Simulation summary

monoclinic Cd2Zn4S2Te3Se in No. 5 | r²SCAN+SOC (remark: doubtful: it includes the strain energy of another functional's geometry) | mixing energy relative to CdZn2STe2 and CdZn2SSe2 in the C222 structure: 8.923 meV per atom
Cd2Zn4S2TeSe3 in C2 | r²SCAN+SOC (remark: doubtful: it includes the strain energy of another functional's geometry) | mixing energy relative to CdZn2STe2 and CdZn2SSe2 in the C222 structure: 9.412 meV per atom